formula, case, functional, remark, segregation energy relative to a substitutional site in bulk Mo (negative = favorable segregation) [eV]
S at a Σ = 19 (116)[11̄0] symmetric tilt GB in body-centred cubic Mo, "substitutional at the most compressed Mo site, one solute per 0.61 nm²", r2SCAN meta-GGA, this method missed its lab check, -2.82